Simulation summary

compound & symmetry & method & remark & result & expt. \\
\hline
C$_{9}$H$_{14}$N$_{2}$O$_{2}$S$_{2}$ & #2 & r2SCAN+rVV10 & - & C$_{44}$ 6.7 GPa; C$_{55}$ 2.5 GPa; C$_{66}$ 1.3 GPa; C$_{14}$ -2.1 GPa; C$_{15}$ 1.7 GPa; C$_{16}$ -0.2 GPa & - \\
CuAs$_{2}$Cl & #160 & r2SCAN+rVV10 & - & atomic volume 20.4 Å^3/atom & - \\
NiCu$_{3}$ & #187 & DFT-r2SCAN & - & bulk elastic modulus 177 GPa & - \\
RbSrGaF6 & P312 & DFT-r2SCAN & - & principal component of the electric field gradient at the fluorine site 8.37 ×10²¹ V/m²; EFG asymmetry (F) 0.15 & - \\
PrIrGe & Pnma & DFT-r2SCAN & - & absorption cross section per particle volume (C$_{abs}$/V) for a small sphere immersed in water, 400 to 700 nm 12 μm²/μm³; absorption cross section per particle volume (C$_{abs}$/V) for a small sphere immersed in water, 700 to 1350 nm 4.9 μm²/μm³ & - \\
La$_{3}$MgC & #12 & DFT-r2SCAN & - & number of electrons in occupied 5d states per La atom 2.3; La 5d-band center vs. E$_{F}$ (occupied states) -1.39 eV; number of electrons in occupied 4f states per La atom 0.1; La 4f-band center vs. E$_{F}$ (occupied states) -1.26 eV; number of electrons in occupied 2p states per C atom 3.1; C 2p-band center vs. E$_{F}$ (occupied states) -1.83 eV & - \\
Ti$_{3}$Cu$_{4}$Sn$_{4}$ & #71 & DFT-r2SCAN & - & atomic volume 17.6 Å^3/atom & - \\
La2Th2S7 & Imm2 & r2SCAN + SOC & - & r2SCAN-calculated gap including spin-orbit effects 0.97 eV & - \\
PtCuAl$_{3}$ & #11 & DFT-r2SCAN & - & reflectance at a wavelength of 450 nm 54 %; reflectance at a wavelength of 550 nm 52 %; reflectance at a wavelength of 633 nm 56 %; reflectance at a wavelength of 650 nm 59 % & - \\
C$_{5}$H$_{6}$N$_{2}$O$_{2}$S & #2 & r2SCAN+rVV10 & - & hole effective mass along a direction 23° from [11$\bar{1}$] 4.5 m₀; m$_{h}$* (19° from a) 5.6 m₀; hole effective mass along a direction 7° from [111] 11 m₀ & - \\
Au4BiSb & Amm2 & DFT-r2SCAN & elastically unstable & C$_{11}$ 80.5 GPa; C$_{12}$ 75.0 GPa; C$_{13}$ 55.9 GPa; C$_{22}$ 143 GPa; C$_{23}$ 71.7 GPa; C$_{33}$ 94.4 GPa & - \\
HfRhAl$_{5}$ & #123 & DFT-r2SCAN & - & atomic volume 16.6 Å^3/atom & - \\
LaZnAsN & #186 & DFT-r2SCAN & - & number of electrons in occupied 5d states per La atom 1.7; La 5d-band center vs. E$_{F}$ (occupied states) -2.55 eV; number of electrons in occupied 4f states per La atom 0.2; La 4f-band center vs. E$_{F}$ (occupied states) -1.17 eV; number of electrons in occupied 3d states per Zn atom 9.9; Zn 3d-band center vs. E$_{F}$ (occupied states) -6.50 eV & - \\
Rb$_{3}$Ac$_{3}$PuS$_{8}$ & #166 & r2SCAN+rVV10 & - & Pu-projected spin moment magnitude from a calculation with spin-orbit coupling 3.82 μB; total m$_{s}$ (with SOC) 3.85 μB per formula unit & - \\
Rb$_{4}$IrSbCl$_{12}$ & #123 & r2SCAN+rVV10 & - & ⟨q$_{Bader}$⟩(Rb) 0.87 e; ⟨q$_{Bader}$⟩(Ir) 1.10 e; ⟨q$_{Bader}$⟩(Sb) 2.21 e; ⟨q$_{Bader}$⟩(Cl) -0.57 e & - \\
Y$_{5}$Au$_{2}$Sb & #140 & DFT-r2SCAN & - & ρλ product along the least favorable axis 32.5 ×10⁻¹⁶ Ω m² & - \\
ordered TiGe$_{1.5}$Si$_{0.5}$ & #20 & DFT-r2SCAN & - & free-carrier plasma frequency 4.86 eV; r.m.s. Fermi speed 6.36 ×10⁵ m/s; ρ$_{0}$ × λ 14.4 ×10⁻¹⁶ Ω m²; minimum plasma energy ħω_p 4.70 eV; max. plasma freq. 5.15 eV; ρ × λ (best axis) 12.1 ×10⁻¹⁶ Ω m² & - \\
DyFe4Ge2 & P42/mnm & DFT-r2SCAN & 4f levels left out & computed band gap 0.00 eV & - \\
Fr2GeCl4 & I4/mmm & r2SCAN+rVV10 shifted to the HSE06 gap & - & RI (long-wavelength limit) 2.00; high-frequency dielectric constant ε$_{∞}$ 4.01; refractive index n (λ = 589 nm) 2.32; optical anisotropy Δn in the long-wavelength limit 0.186; birefringence Δn at 589 nm 0.553; absorption threshold for vertical transitions at α = 1 μm⁻¹ 2.20 eV & - \\
Rb$_{2}$PaSi$_{3}$O$_{9}$ & #176 & DFT-r2SCAN & - & atomic volume 16.1 Å^3/atom & - \\
kermesite (Sb$_{2}$OS$_{2}$) & - & GW (G0W0@r2SCAN) & - & computed band gap 2.21 eV & - \\
Fe2P-type CoNiP & - & DFT-r2SCAN & - & g(E$_{F}$) 0.28 per eV per atom & - \\
Cr$_{2}$O$_{2}$(PO$_{4}$)(P$_{2}$O$_{7}$) & #14 & r2SCAN+U & - & total magnetic moment per atom 0.06 μ_B/atom & - \\
Eu2(CN2)F2 & P-3m1 & DFT-r2SCAN & - & number of electrons in occupied 2p states per N atom 3.9; centre of gravity of the occupied N 2p states with respect to the top of the valence band -6.10 eV; number of electrons in occupied 2p states per F atom 5.5; centre of gravity of the occupied F 2p states with respect to the top of the valence band -7.77 eV & - \\
Ce & Cmcm & DFT-r2SCAN & - & bulk elastic modulus 46 GPa & Ce (γ, Fm-3m): bulk modulus 20.6 GPa (ultrasonic) \\
La$_{3}$SbSe$_{2}$ & #71 & r2SCAN+rVV10 & - & density of states at the Fermi level with spin-orbit coupling 0.49 per eV per atom & - \\
La$_{3}$Rh$_{2}$Au$_{4}$ & #12 & DFT-r2SCAN & - & interband ε$_{2}$ averaged over 800–2500 nm 32 & - \\
Y$_{3}$Pd$_{2}$Al$_{7}$ & #166 & DFT-r2SCAN & - & ρλ product along the least favorable axis 27.1 ×10⁻¹⁶ Ω m² & - \\
WMo$_{5}$ & #12 & DFT-r2SCAN & - & atomic volume 15.7 Å^3/atom & - \\
CaRhSb & #62 & DFT-r2SCAN & - & reflectance at a wavelength of 450 nm 36 %; reflectance at a wavelength of 550 nm 32 %; reflectance at a wavelength of 633 nm 40 %; reflectance at a wavelength of 650 nm 43 % & - \\
Ba$_{2}$NiGa$_{7}$ & #115 & DFT-r2SCAN & - & reflectance at a wavelength of 450 nm 54 %; reflectance at a wavelength of 550 nm 56 %; reflectance at a wavelength of 633 nm 59 %; reflectance at a wavelength of 650 nm 60 % & - \\
Ni$_{2}$CoS$_{6}$ & #12 & r2SCAN+rVV10 & - & average Bader volume per Ni atom 9.0 Å^3; average Bader volume per Co atom 8.9 Å^3; average Bader volume per S atom 20.1 Å^3 & - \\